r²SCAN run on TiTa2CN2 (#156), fixed TiW2CN2 cell finished: magnetization M = 0.10 μ_B/atom